{"compound": "PtTiTe2", "space_group": "P21/c", "method": "r²SCAN+rVV10", "electron affinity (EA) of a single layer [eV]": 4.46, "vertical distance between the top and bottom atoms of a layer [Å]": 4.73, "d_interlayer (bulk) [Å]": 7.48, "shortest distance between atoms in adjacent layers [Å]": 3.89}
{"compound": "Sn3IrS8", "space_group": "R-3m", "system": "(10-17) surface, ending in 2 S (out of 3 S) over S (out of 3 S), S, SnIr, 2 S (out of 3 S) and 2 Sn", "method": "r²SCAN+rVV10", "E_vac − EF [eV]": 6.34}
{"compound": "Cu2ZnSi0.5Ge0.5Te4", "space_group": "I-42m, no. 121", "system": "disordered solid solution", "method": "r²SCAN+rVV10", "mixing enthalpy [meV atom⁻¹]": 0.3, "regular solution parameter Ω [eV per shared site]": 0.010, "density ρ [g cm⁻³]": 5.91, "volume in excess of the Vegard's law prediction [%]": 0.0}
{"compound": "NiPtF2", "space_group": "R-3m, no. 166", "system": "(01-111) surface, outermost layer a half-occupied layer of Pt, subsurface F", "method": "r²SCAN+rVV10", "surface formation energy [J/m^2]": 0.30}
{"compound": "LaPdGa", "space_group": "Pnma, no. 62", "system": "(101) surface, outermost layer La, subsurface Pd, La and Ga", "method": "r2SCAN", "change in distance of the outermost La atoms from the slab midplane on relaxation [Å]": -0.19}
{"compound": "CeNdO2Br2", "space_group": "P4mm, no. 99", "method": "r²SCAN+rVV10", "average volume per atom [Å³ per atom]": 20.5}
{"compound": "monoclinic ZrO2", "space_group": "P21/c", "system": "C on O's site next to Ta on Zr's site", "method": "PBE0", "remark": "at or just beyond a band edge in HSE06", "(-/2-) defect level above the top of the valence band [eV]": 5.67, "(-/2-) defect level below the bottom of the conduction band [eV]": 0.30}
{"compound": "alpha-zinc pyrovanadate", "system": "substitutional Mo on the vanadium site (Mo_V)", "method": "r²SCAN with HSE06 band edges", "remark": "further charges may be stable", "N_unpaired (q = +1)": 0.00, "N_unpaired (q = 0)": 1}
{"compound": "orthorhombic disilicon dinitride oxide", "system": "interstitial Fe (Fe_i) diffusion, charge state 0, unpaired electrons: 2", "method": "r2SCAN", "remark": "this method missed its lab check", "migration energy Em parallel to [0 0 1] [eV]": 0.48}
{"compound": "Co3Ni8", "space_group": "C2/m", "system": "(113) surface, ending in Co3Ni8 over Co3Ni8", "method": "r2SCAN", "directionally averaged tensile surface stress [N/m]": 2.2}
{"compound": "Ge3Sb4O12", "space_group": "I-43d, no. 220", "system": "(100) surface, outermost layer a half-occupied layer of Ge, subsurface 2 O", "method": "r2SCAN", "energy of occupied surface states above the valence band maximum [eV]": 0.60, "unoccupied surface-state depth (Ec − Ess) [eV]": 0.76, "directionally averaged tensile surface stress [N/m]": -0.5}
{"compound": "CoNiAl2", "space_group": "P4/mmm", "system": "(001) surface, ending in Ni over Al and, on the other side, ending in Al over Co", "method": "r2SCAN", "average surface energy [J/m^2]": 2.52, "mean direction-averaged surface stress (tensile positive) [N/m]": 1.7}